Simulation summary

Formula, Symmetry, Theory, Lowest optical phonon at the zone centre (negative if imaginary) [cm⁻¹]
LiAlO2, "Pna2_1, no. 33", MACE-MPA-0 (machine-learned potential), 188.9
La3In2, "Immm, no. 71", SG4, 19.84